* La3 O12 Ta2 Y2 (space group Cm, no. 8): PBEsol transverse acoustic velocity vT in polycrystalline form 2.970 km s⁻¹, Debye temperature derived from elastic moduli 407.1 K